First-principles data

Calculations on CsCl-type thorium monoselenide with phonons alone in r2SCAN, at 300 K yield a r2SCAN electron mean free path at room temperature of 30.7 nm.